Calculated properties

Mo$_2$V$_{13}$ [P-1, triclinic] by r²SCAN → second-order elastic constant C$_{44}$ 65.1 GPa, second-order elastic constant C$_{55}$ 58.4 GPa, second-order elastic constant C$_{66}$ 50.9 GPa, second-order elastic constant C$_{14}$ -12.0 GPa, second-order elastic constant C$_{15}$ 20.5 GPa, second-order elastic constant C$_{16}$ 0.6 GPa